Calculated properties

We ran r²SCAN on the BaB2S4 (010) surface (Cc) (top layer S, then Ba) and found that its out-of-plane displacement of outer sulfur atoms (positive away from the slab centre) is -0.11 Å. We ran r²SCAN on the Ga2Ti (001) surface (I41/amd) (top layer Ga, then Ti) and found that its out-of-plane displacement of outer gallium atoms (positive away from the slab centre) is 0.05 Å. We ran r²SCAN on the Zn2CaAs2 (10-12) surface (P-3m1) (top layer As, then Zn) and found that its out-of-plane displacement of outer arsenic atoms (positive away from the slab centre) is 0.07 Å. When the Ga2NiY (001) surface (Cmcm) (top layer Ga, then YNi) is calculated with r²SCAN, the out-of-plane displacement of outer gallium atoms (positive away from the slab centre) is -0.15 Å. We ran r²SCAN on the MoSi2-type ZnTi2 (101) surface (top layer a half layer of Zn, then Ti) and found that its out-of-plane displacement of outer zinc atoms (positive away from the slab centre) is -0.03 Å. We ran r²SCAN+rVV10 on the (001) surface of Ag2In2Te3S (C2) (ending in half a plane of Te over Ag) and found that its out-of-plane displacement of outer tellurium atoms (positive away from the slab centre) is 0.19 Å. We ran r²SCAN on the WTa10 (010) surface (C2/m) (top layer WTa10, then WTa10) and found that its out-of-plane displacement of outer tantalum atoms (positive away from the slab centre) is -0.10 Å and its out-of-plane displacement of outer tungsten atoms (positive away from the slab centre) is -0.18 Å. When the CdHo2Ge2 (110) surface (P4/mbm) (top layer a half layer of Cd, then Ho) is calculated with r²SCAN, the out-of-plane displacement of outer cadmium atoms (positive away from the slab centre) is -0.04 Å. We ran r²SCAN+rVV10 on the InBiS (40-1) surface (C2/m) (top layer Bi, then InS) and found that its out-of-plane displacement of outer bismuth atoms (positive away from the slab centre) is -0.07 Å. When the ZnRu3V2 (100) surface (P4/mmm) (top layer a half layer of Ru, then V2Zn) is calculated with r²SCAN, the out-of-plane displacement of outer ruthenium atoms (positive away from the slab centre) is -0.20 Å. When the RbZn4B3O9 (001) surface (P2/c) (top layer a half layer of RbBO, then O) is calculated with r²SCAN, the out-of-plane displacement of outer rubidium atoms (positive away from the slab centre) is -0.24 Å, the out-of-plane displacement of outer boron atoms (positive away from the slab centre) is -0.45 Å and the out-of-plane displacement of outer oxygen atoms (positive away from the slab centre) is -0.04 Å. We ran r²SCAN on the InPd2La2 (201) surface (P4/mbm) (top layer Pd, then La) and found that its out-of-plane displacement of outer palladium atoms (positive away from the slab centre) is -0.31 Å. When the RuBiSbO6 (10-10) surface (P-31c) (top layer a half layer of Bi2O4, then RuSb) is calculated with r²SCAN, the out-of-plane displacement of outer bismuth atoms (positive away from the slab centre) is -0.29 Å. When the zinc metagermanate ilmenite (10-14) surface (top layer O, then 2 O) is calculated with r²SCAN, the out-of-plane displacement of outer oxygen atoms (positive away from the slab centre) is -0.04 Å. When the IrSr4O6 (11-20) surface (R-3c) (top layer 2 Sr, then 2 O) is calculated with r²SCAN, the out-of-plane displacement of outer strontium atoms (positive away from the slab centre) is -0.26 Å. We ran r²SCAN on the Nb3Sc2Si4 (100) surface (Pnma) (top layer a half layer of Sc, then Si) and found that its out-of-plane displacement of outer scandium atoms (positive away from the slab centre) is -0.26 Å.